Calculated properties

At the r2SCAN level, aluminum boride (AlB2) (P6/mmm) (300 K) (remark: metallic, and in good metals electrons carry most of the heat; the lattice part leaves out scattering by electrons, so may be too high) shows an electronic contribution to the thermal conductivity at 300 K (Wiedemann–Franz law) of 180 W/m·K, an a-axis phonon thermal conductivity κ_ph of 38 W/m·K, a lattice thermal conductivity κ_l in the b direction of 38 W/m·K and a lattice thermal conductivity along [001] of 23 W/m·K.
At the r2SCAN + spin-orbit coupling level, hole transport in Heusler LiAg2In (remark: The undoped crystal's own electrons and holes change the coefficient by 10 μV/K or more up to 10²¹ per cm³ at 300 K, up to 10²¹ at 600 K and up to 10²¹ at 900 K, and the second set's often at heavier doping and lower temperature too. Those values hang on the overlap, and on giving electrons and holes the same relaxation time. r2SCAN can close a real gap) shows a thermoelectric power at 600 K and a carrier density of 1e+18 cm⁻³ of 0 uV/K, a thermoelectric power at 600 K and a carrier density of 1e+19 cm⁻³ of 0 uV/K, a thermoelectric power at 600 K and a carrier density of 1e+20 cm⁻³ of 0 uV/K and a thermoelectric power at 600 K and a carrier density of 1e+21 cm⁻³ of 0 uV/K.
According to r2SCAN, yttrium platinum nitride (Y2PtN2) (I4/mmm) has a volume per atom of 15.0 A^3/atom.
According to r2SCAN, Sc3AsO7 (C222_1) has a wavenumber of the most intense Raman band of 784 1/cm, a percentage contribution of the strongest mode to the total integrated Raman intensity of 16, a scattering efficiency of the most intense Raman band of 94 ×10⁻⁹ per cm per sr, a Raman efficiency (total) of 580 ×10⁻⁹ per cm per sr and an average ion-clamped dielectric constant of 4.46.